Calculations on the (11$\bar{2}$0) face of hexagonal WHfN$_{2}$ in P$\bar{6}$m2 (thickness t = 5.9 Å) with PBE yield a surface energy of 2.36 J/m2.